{"formula": "B-niobium pentoxide", "sg": "No. 15", "case": "Cl substitutional on O, on the 8f site with 2 Nb neighbours at a mean 1.94 Å", "xc": "DD-RSH-CAM", "remark": "a lower state may be missing; this method missed its lab check", "(+1/0) level relative to the valence band maximum [eV]": 4.07, "donor ionization energy (+1/0) [eV]": 0.89, "acceptor ionization energy (0/-1) [eV]": 4.62, "(0/-1) level's depth below the conduction band minimum [eV]": 0.34}
{"formula": "a 3-atom Bi cluster on Si(111), with one H on each top Si atom", "case": "unreacted with the surface", "xc": "DFT-PBEsol", "remark": "the same calculation in r2SCAN+rVV10 missed its lab check", "energy of the heaped or upright form less the flat-lying form [eV]": 0.04}
{"formula": "gas-phase CH₄ activation by PtCl₂(CO)₂ through oxidative addition to yield PtH(CH₃)Cl₂(CO)₂", "xc": "ωB97X-D3(BJ)", "Hirshfeld atomic charge on platinum in reactant 1 [e]": 0.33, "separation between the C and H atoms of the second reactant's reacting bond [Å]": 1.10, "Mayer bond order of the reacting C-H bond in the second reactant": 1.00, "carbon partial charge in reactant 2 (Hirshfeld scheme) [e]": -0.17}
{"formula": "wurtzite gallium nitride", "sg": "No. 186", "case": "gallium–nitrogen divacancy, charge +3, spin 3/2, about Cs symmetry, nucleus: Ga with 4 N at 1.93 to 1.94 Å, 1.93 Å from the atom with the most spin", "xc": "DFT-HSE06", "remark": "a state with opposed spins is lower; the ground state is unsure", "e²qQ/h for ⁶⁹Ga [MHz]": -6.19, "electric field gradient asymmetry parameter": 0.05, "integrated spin magnetization in the atom's Voronoi volume [electrons]": -0.004, "spin-up minus spin-down s occupation in the atom's PAW sphere [electrons]": -0.006, "net p-electron spin within the atom's projector augmented-wave sphere [electrons]": -0.011, "N_d↑ − N_d↓ in the atom's PAW sphere [electrons]": 0.010}
{"formula": "HfO2/SiO2 on Si0.5Ge0.5(001) strained to Si", "case": "Si atom (bonded to 4 O at 1.62 to 1.63 Å; 2.4 Å into the amorphous SiO2 from the Si0.5Ge0.5/SiO2 interface at the channel's lower face) in a stack", "xc": "HSE06 ΔSCF", "remark": "atoms' shifts narrowly missed their lab check; one small model of the interface; the alloy is an ordered stand-in; the frozen core made Si's shifts 12% too large in test molecules; includes this model's interface dipole", "Si 2p core-level shift with respect to the mean binding energy in the Si₀.₅Ge₀.₅ interior [eV]": 3.83}
{"formula": "gas-phase reaction SnI4 + HF → SnFI3 + HI", "xc": "PBE0-D3(BJ)", "remark": "not checked against measurements; the barrier from the reactants' complex may be much higher", "H_TS − ΣH(separated reactants) at 298 K, one step [kJ mol⁻¹]": 85.4, "Eyring activation entropy of one step at 298 K and 1 bar, with separated reactants as reference [J/(mol K)]": -125}
{"formula": "gas-phase reaction Mo(OEt)4 → Mo(OEt)3 + OEt", "xc": "a collision-limit estimate on r²SCAN-D4//PBE0-D3(BJ)", "remark": "not checked against measurements", "log10 of an upper bound on the high-pressure rate constant in s⁻¹ at 200 °C": -14.5, "log10 of an upper bound on the high-pressure rate constant in s⁻¹ at 300 °C": -8.5, "log10 of an upper bound on the high-pressure rate constant in s⁻¹ at 400 °C": -4.3}
{"formula": "Hf₀.₅Zr₀.₅O₂:(Ga,Ta) in the polar Pca2₁ phase, on 12.5% and 12.5% of cation sites respectively", "case": "stress-free, one quasi-random Hf12Zr12Ga4Ta4O64 cell, uniform polarization reversal with oxygen crossing the cation planes, through Pbcm", "xc": "DFT-PBEsol", "remark": "not checked against measurements", "energy barrier for polarization reversal [meV per formula unit]": 134.4, "reaction energy of polarization switching, E_final − E_initial, without dopant rearrangement [meV per formula unit]": 1.8, "ferroelectric polarization P_s along c, half of the total reversal 2P_s [μC cm⁻²]": 78.6}
{"formula": "reaction BiCl₂⁺(g) → BiCl⁺(g) + Cl(g)", "xc": "ωB97M-V//ωB97X-D3(BJ)", "remark": "not checked against measurements", "energy of dissociation at 0 K [eV]": 2.54}
{"formula": "monoclinic ordered Hf₀.₅Zr₀.₅O₂", "sg": "No. 7", "case": "C substitutional on O, polar orthorhombic phase, Hf and Zr in alternate (001) planes, charge +3, spin 1/2, on the O site with 2 Hf and 2 Zr at a mean 2.19 Å, about C1 symmetry, nucleus: Hf with 7 O at 2.04 to 2.27 Å, 4.8 Å from the atom with the most spin", "xc": "DFT-HSE06", "remark": "the isotropic part lacks core polarization", "smallest-magnitude principal value of the ¹⁷⁷Hf hyperfine tensor [MHz]": 11.2, "principal component of A(¹⁷⁷Hf) with the second-largest magnitude [MHz]": 11.5, "largest-magnitude principal value of the ¹⁷⁷Hf hyperfine tensor [MHz]": 12.9}
{"formula": "gaseous Mo(OEt)", "case": "name: ethoxomolybdenum", "xc": "B2GP-PLYP-D3(BJ)//ωB97X-D3(BJ)", "remark": "not checked against measurements", "vertical ionisation energy (VIE) [eV]": 7.20, "adiabatic ionization energy [eV]": 6.92, "vertical EA [eV]": 0.56, "adiabatic electron affinity [eV]": 0.63, "vertical electron detachment energy of the anion [eV]": 0.65}
{"formula": "aqueous species Cr(C₂H₃N₃)(H₂O)₅³⁺", "case": "octahedral, quartet, ligand bound by 1 ring N, protonated at ring N; ligand, in any protonation state: 1,2,4-triazole", "xc": "B3LYP-D4/C-PCM with no outer waters", "oxygen–hydrogen bond length for the most positive hydrogen [Å]": 0.974, "ZPVE [kJ mol⁻¹]": 496.5, "number of atoms directly bonded to the chromium atom": 6}
{"formula": "β-silicon nitride", "case": "Ti substitutional on Si complexed with the N vacancy, charge -3, spin 1, on the N site with 3 Si at a mean 1.74 Å, about Cs symmetry, nucleus: Si with 4 N at 1.67 to 1.74 Å, 4.96 Å from the atom with the most spin, mean of 2 alike", "xc": "PBEsol on HSE06 geometries", "remark": "the ground state is unsure; the isotropic part lacks core polarization", "isotropic hyperfine interaction with the ²⁹Si nucleus [MHz]": -12.2, "anisotropic part b of the silicon-29 hyperfine interaction (where A∥ = a + 2b) [MHz]": -0.60}
{"formula": "a shorted capacitor of tetragonal (P4mm) KNbO3 (001) between IrO2-ended SrIrO3(001) electrodes", "case": "17 cation planes thick, ending in KO, cubic perovskite SrIrO3 strained to fit the film, abrupt single-domain model", "xc": "spin-polarized r²SCAN+rVV10 on geometries relaxed without spin", "remark": "the same calculation in r2SCAN+rVV10 missed its lab check; sensitive to spin; includes any change in the interface's bonding", "n-type SBH difference between polarization states (away from minus toward the electrode) [eV]": 0.94}
{"formula": "gas-phase reaction AlMe2(SiMe3) → AlMe2 + SiMe3", "xc": "a collision-limit estimate on ωB97M-V//PBE0-D3(BJ)", "remark": "not checked against measurements", "log10 of an upper bound on the high-pressure rate constant in s⁻¹ at 200 °C": -14.7, "log10 of an upper bound on the high-pressure rate constant in s⁻¹ at 300 °C": -9.0, "log10 of an upper bound on the high-pressure rate constant in s⁻¹ at 400 °C": -5.0}
{"formula": "amorphous TiO₂ with 4.1×10¹⁴ OH/cm²", "case": "reaction O-H* + Mo(NMe2)4 → O-Mo(NMe2)3* + HNMe2 (Mo(NMe2)4 = tetrakis(dimethylamido)molybdenum), 1.46 nm² cell, gas at 10 Pa", "xc": "transition-state theory on HSE06-D3(BJ)//r²SCAN+rVV10", "remark": "r2SCAN+rVV10 missed its lab check on sticking probabilities; a lower path may exist; an electron probably moves on adsorption; one patch of a glass that a learned potential made", "log10(r_net / s⁻¹) per site at 150 °C, competing reactions neglected": 1.8, "log10(r_net / s⁻¹) per site at 250 °C, competing reactions neglected": 3.6, "log10(r_net / s⁻¹) per site at 350 °C, competing reactions neglected": 4.1, "log10(r_net / s⁻¹) per site at 450 °C, competing reactions neglected": 3.9}